CuPdHf4 (space group P4/mmm) | r2SCAN meta-GGA | density 12.93 g/cm³ | energy above competing phases 6 meV/atom | cohesive energy 5.90 eV/atom | states at Fermi level 0.59 per eV per atom
CrTiAs(20-21) slab (space group P-62m) | r2SCAN meta-GGA | surface energy 1.4 J/m2